Computed values

When the reaction Cu(iPr-amd)* → Cu(CH3CH(CH2)NC(CH3)NCH(CH3)CH3)* + H* on Al-terminated θ-CuAl2(001) precovered with 3.8 CH3 per nm² (1.83 nm² cell, iPr-amd: N,N'-diisopropylacetamidinate) is calculated with rev-vdW-DF2 (remark: this method missed its lab check on clean surfaces' barriers; the surface itself rearranges; the layer rearranges into a lower form than its reference; the search may have missed a lower arrangement of the layer), the E_a from the adsorbed reactant is 1.78 eV.
We ran HSE06 on r2SCAN+rVV10 geometries on rock salt Al0.75Sc0.25N with Zn on 12.5% of the cation sites and compensating vacancies on 4.17% of the N sites (stress-free, one quasi-random Al30Sc12Zn6N46 cell) (remark: not checked against measurements) and found that its valence band offset relative to the wurtzite phase (anion-aligned) is 0.70 eV and its lowest unoccupied level relative to that of the wurtzite phase, aligned at the anions is 0.48 eV.